Computed values

[r2SCAN] Zn₃Mo₂Ti₄C₃ (C2/c): volume = 13 Å³/atom
[r2SCAN] Cu2InVS4 (Ama2): volume = 22 Å³/atom
[r2SCAN] La6NiRu2 (C2/m): volume = 31 Å³/atom
[r2SCAN] RhSc₈ (I4/mmm): volume = 23 Å³/atom